First-principles data

Pt$_4$BiSb$_3$Se$_4$ [Cm] by BEEF-vdW -> excess enthalpy over a mechanical mixture of Pmn21 PtSbSe and Pmn21 PtBiSe -1.631 meV per atom